Calculated properties

## cuprite (Cu2O), +4.5% biaxial strain in the (001) plane, other dimensions held
PET-OMAD-S+D3(BJ) (machine-learned potential) results
elastic strain energy: 37.56 meV atom⁻¹
average in-plane stress (tensile positive): 9.862 GPa

## orthorhombic Sc2In3Al3N8 (space group Cmm2), +2.25% shear strain between [100] and [001]
DFT-LDA results
elastic strain energy: 1.717 meV atom⁻¹
τ: 1.899 GPa

## monoclinic Cs2AlGaS4 (space group C2), +2.4% biaxial strain in the (001) plane, other dimensions held
rev-vdW-DF2 results
elastic strain energy: 3.205 meV atom⁻¹
average in-plane stress (tensile positive): 0.727 GPa

## monoclinic SnWO5 (space group Pm), +1.2% uniaxial strain along [100]
DFT (PBEsol) results
elastic strain energy: 0.773 meV atom⁻¹
uniaxial tensile stress (negative in compression): 1.733 GPa

## tetragonal InHF2 (space group P4/mmm), -2.4% biaxial strain in the (001) plane, other dimensions held
PET-OMAD-S+D3(BJ) (machine-learned potential) results
elastic strain energy: 16.53 meV atom⁻¹
average in-plane stress (tensile positive): -7.290 GPa

## orthorhombic BaPbTi2O6 (space group Pmm2), +3% biaxial strain in the (100) plane
DFT (PBE) results
elastic strain energy: 7.956 meV atom⁻¹
average in-plane stress (tensile positive): 2.834 GPa

## SrCa3Si8 (space group C222), -2.4% uniaxial strain along [010]
DFT (PBEsol) results
remark: doubtful
elastic strain energy: 5.366 meV atom⁻¹

## rhombohedral Co2PtNi2 (space group R3m), +1.2% biaxial strain in the (11-20) plane
EAM (force field) results
elastic strain energy: 2.994 meV atom⁻¹
average in-plane stress (tensile positive): 3.370 GPa

## monoclinic ordered Ge0.5Si2.5N4 (space group Pm), +3% uniaxial strain along [010]
DFT (PBE) results
remark: doubtful
elastic strain energy: 13.36 meV atom⁻¹

## NbW2MoSi8 (space group P2/m), +1% biaxial strain in the (010) plane, other dimensions held
PET-OMAD-S (machine-learned potential) results
elastic strain energy: 3.905 meV atom⁻¹
average in-plane stress (tensile positive): 4.602 GPa

## rhombohedral ZnSiN2 (space group R3m), +1.5% biaxial strain in the (10-10) plane
PET-OMAD-S (machine-learned potential) results
elastic strain energy: 5.016 meV atom⁻¹
average in-plane stress (tensile positive): 4.979 GPa

## monoclinic W3Re (space group P2/m), +1% biaxial strain in the (001) plane
PET-MAD-S 1.6 (machine-learned potential) results
elastic strain energy: 3.949 meV atom⁻¹
average in-plane stress (tensile positive): 4.036 GPa

## monoclinic TaW5Mo2 (space group Pm), +2% biaxial strain in the (010) plane, other dimensions held
MACE-MPA-0 (machine-learned potential) results
elastic strain energy: 28.68 meV atom⁻¹
average in-plane stress (tensile positive): 13.23 GPa

## trigonal Mg2ZnO3 (space group P-3m1), -1% biaxial strain in the (11-20) plane
PET-MAD-S 1.6 (machine-learned potential) results
elastic strain energy: 2.085 meV atom⁻¹
average in-plane stress (tensile positive): -3.643 GPa

## hexagonal Ni6Ge2P (space group P-62m), +1% biaxial strain in the (0001) plane
SevenNet-l3i5 (machine-learned potential) results
elastic strain energy: 0.489 meV atom⁻¹
average in-plane stress (tensile positive): 0.631 GPa

## rhombohedral SnGe4S3Te2 (space group R3m), -4.5% uniaxial strain along [1-100], other dimensions held
rev-vdW-DF2 results
elastic strain energy: 16.55 meV atom⁻¹
uniaxial tensile stress (negative in compression): -4.946 GPa

## Lu2SiO5 (space group P21/c), -1.5% biaxial strain in the (001) plane
PET-OMat-S (machine-learned potential) results
elastic strain energy: 5.787 meV atom⁻¹
average in-plane stress (tensile positive): -4.968 GPa

## K2NiF4-type Sr2SnO4 (space group I4/mmm), -1.6% biaxial strain in the (110) plane
r2SCAN meta-GGA results
elastic strain energy: 6.426 meV atom⁻¹
average in-plane stress (tensile positive): -4.181 GPa

## trigonal ordered SnS0.6Se1.4 (space group P3m1), -3% biaxial strain in the (0001) plane
SevenNet-0+D3(BJ) (machine-learned potential) results
elastic strain energy: 14.85 meV atom⁻¹
average in-plane stress (tensile positive): -3.409 GPa

## Sn2S3Te (space group R-3m), +1% uniaxial strain along [11-20]
PET-OMAD-S (machine-learned potential) results
elastic strain energy: 0.407 meV atom⁻¹
uniaxial tensile stress (negative in compression): 0.505 GPa

## rhombohedral CsGeCl3 (space group R3m), +1.5% biaxial strain in the (0001) plane, other dimensions held
DFT (PBE) results
elastic strain energy: 0.566 meV atom⁻¹
average in-plane stress (tensile positive): 0.290 GPa

## GaAlN2 (space group P3m1), -1.5% uniaxial strain along [1-100], other dimensions held
MACE-MPA-0 (machine-learned potential) results
elastic strain energy: 2.574 meV atom⁻¹
uniaxial tensile stress (negative in compression): -4.968 GPa

## rocksalt TiN, +1% biaxial strain in the (001) plane
PET-MAD-S 1.6 (machine-learned potential) results
elastic strain energy: 3.496 meV atom⁻¹
average in-plane stress (tensile positive): 5.731 GPa

## cubic TlO4Cl (space group F-43m), +3% biaxial strain in the (001) plane
PET-OMAD-S (machine-learned potential) results
elastic strain energy: 1.764 meV atom⁻¹
average in-plane stress (tensile positive): 0.458 GPa